Within DFT-PBEsol, In2GaBBi2Sb2 (space group Pmm2) is found to have an E_form of 0.24 eV atom⁻¹.

Pd2Ag2Al (space group I4/mmm, #139) was studied in PET-OMat-S (machine-learned potential), where its atomic volume equals 16.0 Å^3/atom.